Computed values

PET-OMat-S (machine-learned potential) predicts that CaMnCoP2 (space group I-4m2) has a minimum optical phonon frequency ω_min at the Γ point (imaginary modes negative) of 181.8 cm^-1.
rev-vdW-DF2 gives a 2D slab of 2H-WTe₂ (space group P6₃/mmc) (layer count 1) a theoretical lowest direct band-gap energy E_dir of 1.123 eV.
PBE gives a (110) thin film of Fe (~10 Å thick) a theoretical band gap Eg of 0.00 eV.
PBEsol gives the (110) surface of Sc2ZnAl (space group Fm-3m) (7.1 Å film) a DOS within ~0.2 eV of EF of 0.897 states/eV per atom.
r2SCAN gives neutral V_Zn in ordered Mg₀.₅Zn₀.₅O (space group R-3m) (32-site supercell, all Δμ = 0 relative to the elemental phases) an E_form of 5.42 eV.
PBEsol predicts that a neutral C vacancy (site 3 of 4) in HfTa2C3 (space group P2/m) (24-atom cell) has a DOS within ~0.4 eV of EF of 0.307 states/eV per atom.
PBEsol gives CdHgZn2S4 (space group P3m1) a cell length a of 3.942 angstrom and a lattice parameter c of 13.13 angstrom.
PBEsol predicts that Sr₂PdPt₃ (space group R-3m) has a volume per atom of 19.5 A^3/atom.
PBE+D3(BJ) predicts that neutral Wᵢ in ordered W₀.₂₅Mo₀.₇₅Se₂ (space group Pmm2) (simulation box of 24 atoms) has a theoretical ε(lowest unoccupied) − ε(highest occupied) of 0.000 eV.
HSE06@PBE predicts that neutral Al_Ga in GaAlPSb (space group Cm) (-1.5% biaxial strain in the (10-10) plane of the ordered structure, 36-atom supercell) has a theoretical largest gap near EF of 0.825 eV and a theoretical ε(lowest unoccupied) − ε(highest occupied) of 0.825 eV.
r2SCAN+rVV10 gives a (001) thin film of Fe₃Ni₂ (approximately 13 Å in thickness, {100}-oriented in the parent tetragonal frame, platinum in place of the outermost nickel) a DOS within ~0.2 eV of EF of 0.602 states/eV per atom, a spin polarization P close to the Fermi level of -49.51 % and a largest on-site spin moment of 3.044 μB.
PBE predicts that Li substituting for Na in NaNbO3 (space group R3c) (1 in 8) has a theoretical largest gap near EF of 2.840 eV and a theoretical ε(lowest unoccupied) − ε(highest occupied) of 2.840 eV. In experiments on undoped NaNbO3 (Pbcm), the band gap is 3.48 eV.
LDA predicts that Sb_Ge in scheelite HfGeO₄ (sublattice concentration 1/4) (remark: doubtful: it includes the strain energy of another functional's geometry) has a ΔE_sub of 2.75 eV.
TASK gives MgGeTi₂O₆ (space group R3) an electron effective mass of 3.23 m₀.
PBE+D3(BJ) gives the (0001) surface of Li3Bi (space group P63/mmc) (8.5 Å film) (remark: doubtful: it includes the strain energy of another functional's geometry) a surface formation energy of 0.58 J/m2.
PET-OMat-S (machine-learned potential) predicts that the (11-20) surface of InGaNAs (space group P3m1) (3.8 Å thick film) has a surface formation energy of 0.37 J/m2.
PET-OMAD-S (machine-learned potential) gives neutral V_In (next to 4 Sb) in In₃AsSb₂ (space group P3m1) (24-site supercell, all Δμ = 0 relative to the elemental phases) an E_form of 2.12 eV.
PBE gives a sheet of Hf2Zr2Te3S2Se3 a valence band maximum below the vacuum level of 5.04 eV.
LDA predicts that In4As3P (space group P-43m) (remark: doubtful: it includes the strain energy of another functional's geometry) has a mixing energy relative to InP and InAs in the F-43m structure of 4.516 meV per atom.
PW91 gives the (10-10) surface of wurtzite H₄NF (7.5 Å thick film) a theoretical lowest direct band-gap energy E_dir of 5.645 eV.
PET-OMat-S (machine-learned potential) predicts that the (100) surface of HfZrO4 (space group Pmmn) (7.1 Å film) has a surface formation energy of 0.94 J/m2.
MACE-MPA-0 (machine-learned potential) gives neutral Iᵢ in CsIO₃ (space group R3m) (35-site supercell, all Δμ = 0 relative to the elemental phases) an E_form of 2.39 eV.
PET-OMat-S (machine-learned potential) gives Zr₂GeSi₃N₈ (space group R-3m) a volume per atom of 10.6 A^3/atom.
PET-OMat-S (machine-learned potential) gives TiVSi₂ (space group Immm) (remark: without LO-TO splitting) an ω_max(Γ) of 401 cm^-1.